Crystal & Space group & System & Theory & Workfunction [eV] \\
\hline
Rh3PtGe4 & Pm & (011) surface, ending in 2 Ge over RhPt & r2SCAN & 4.4 \\
NbReSi & Ima2 & (011) surface, ending in half a plane of Nb over Nb and 2 Si & r2SCAN & 4.3 \\
(001) Ga$_4$Sr$_2$Ba surface & Immm, No. 71 & Sr-terminated, with Ga beneath & r2SCAN & 2.5 \\
(101) NiYB$_4$ surface & I4/mmm, No. 139 & NiB$_2$-terminated, with Y beneath & r2SCAN & 3.2 \\
(111) CoLuC$_2$ surface & Amm2, No. 38 & C-terminated, with C and Lu beneath & r2SCAN & 4.0 \\
(010) RuSbAs surface & Pmn2$_1$, No. 31 & Sb-terminated, with Ru beneath & r2SCAN & 4.8 \\
(001) Pd$_3$Y$_4$Ge surface & Pmm2, No. 25 & Y-terminated, with Ge beneath & r2SCAN & 3.0 \\
(001) YbPrSe$_3$ surface & Cmcm, No. 63 & PrSe-terminated, with Se beneath & r2SCAN+rVV10 & 4.7 \\
(111) spinel Rh$_2$FeS$_4$ surface & - & Rh-terminated, with Fe beneath & r2SCAN & 3.9 \\
(001) Mn$_5$B$_6$ surface & Cmmm, No. 65 & Mn$_2$B$_4$-terminated, with Mn$_3$B$_2$ beneath & r2SCAN & 4.6 \\
(101) Al$_3$AuFe$_2$ surface & P4/mmm, No. 123 & terminated by a half-occupied layer of Al, with Fe beneath & r2SCAN & 4.2 \\
(011) Rh$_3$ErSi$_2$ surface & Imma, No. 74 & terminated by a half-occupied layer of Rh, with Er beneath & r2SCAN & 3.2 \\